{"compound": "MnCo2", "space_group": "C2/m", "method": "r²SCAN", "states at the Fermi level per eV per atom of its element (Mn 3d)": 0.36, "states at the Fermi level per eV per atom of its element (Co 3d)": 0.52}
{"compound": "KBeVTe3", "space_group": "P21/m", "method": "r2SCAN+rVV10", "mean spins with what they induce (V) [μB]": 2}